Simulation summary

| formula | system | theory | remark | separation between the Si under attack and the departing H [angstrom] | separation between the Si under attack and the incoming molecule's Br [angstrom] | distance between the Br of the molecule and the transferred H [angstrom] | distance d between the departing hydrogen and the hydrogen being transferred [angstrom] |
|---|---|---|---|---|---|---|---|
| amorphous SiC:H dielectric whose H atomic fraction is 42% (represented by Si40C44H60) | reaction Si-H + HBr → Si-Br + H2 of one molecule with one Si-H bond, at one 1.49 Å bond picked for a low product, with the attacked Si bonded to 1 H and 3 C, and the leaving H to 1 Si, with the molecule beside it, before it reacts | r2SCAN+rVV10 | the glass is a bond-switching model | 1.53 | 3.83 | 1.49 | 1.25 |